Computed values

| compound | system | functional | remark | result |
|---|---|---|---|---|
| shorted W(110)/w-Al0.67Sc0.33N(0001)/Al(111) stack, listed bottom/film/top | 8 cation planes thick, ordered alloy with zigzag chains of the rarer cation, bcc W and fcc Al strained to fit the film, abrupt single-domain model, polarized toward the top interface, planes counted from the interface that the polarization points away from | r2SCAN+rVV10 | not checked against measurements | out-of-plane polar cation-anion offset in cation plane 7 0.50 Å; out-of-plane polar cation-anion offset in cation plane 8 0.55 Å |
| a shorted capacitor of wurtzite Zn0.67Mg0.33O (0001) between Ti-ended TiC(111) electrodes | 8 cation planes thick, ordered alloy with zigzag chains of the rarer cation, rock-salt TiC strained to fit the film, single domain, planes counted from the interface that the polarization points away from | r2SCAN+rVV10 | not checked against measurements; the electrode is strained by up to 6.1%; an interface reacted | out-of-plane polar cation-anion offset in cation plane 7 0.68 Å; out-of-plane polar cation-anion offset in cation plane 8 -1.05 Å |
| short-circuited Cr(001)/BaTiO3(001)/Cr(001) capacitor with a tetragonal P4mm film | 17 cation planes thick, ending in BaO, bcc Cr strained to fit the film, started as one domain, polarity named as it started, planes counted from the interface that the polarization points away from | r2SCAN+rVV10 | not checked against measurements; the film split into two opposed domains, so its polarization and field are only means | out-of-plane polar cation-anion offset in cation plane 7 0.09 Å; out-of-plane polar cation-anion offset in cation plane 8 0.08 Å; out-of-plane polar cation-anion offset in cation plane 9 0.03 Å; out-of-plane polar cation-anion offset in cation plane 10 -0.01 Å; out-of-plane polar cation-anion offset in cation plane 11 -0.05 Å; out-of-plane polar cation-anion offset in cation plane 12 -0.10 Å |
| (001)-oriented polar orthorhombic ZrO2 (space group Pca2_1) between short-circuited (110)-oriented tungsten electrodes | 8 cation planes thick, bcc W strained to fit the film, abrupt single-domain model, polarization counted from cubic fluorite, with 1/2 O added and 1/2 H added for each outermost cation at its top interface, polarized away from the top interface, planes counted from the interface that the polarization points away from | r2SCAN+rVV10 | not checked against measurements | out-of-plane polar cation-anion offset in cation plane 7 0.32 Å |
| a shorted capacitor of wurtzite Al0.67Sc0.33N (0001) between Ti-ended TiN(111) electrodes | 8 cation planes thick, ordered alloy with zigzag chains of the rarer cation, rock-salt TiN strained to fit the film, abrupt single-domain model, with Ta in place of the metal of the electrode's first plane at its top interface, polarized toward the top interface, planes counted from the interface that the polarization points away from | r2SCAN+rVV10 | not checked against measurements; the electrode is strained by up to 5.6% | out-of-plane polar cation-anion offset in cation plane 7 0.52 Å; out-of-plane polar cation-anion offset in cation plane 8 0.57 Å |
| (001)-oriented polar orthorhombic Hf0.5Zr0.5O2 (space group Pca2_1) between short-circuited (110)-oriented molybdenum electrodes | 8 cation planes thick, ordered alloy, bcc Mo strained to fit the film, abrupt single-domain model, polarization counted from cubic fluorite, with V in place of all the outermost cations and 1/2 O added for each outermost cation at its top interface, polarized away from the top interface, planes counted from the interface that the polarization points away from | r2SCAN+rVV10 | not checked against measurements | out-of-plane polar cation-anion offset in cation plane 7 0.26 Å |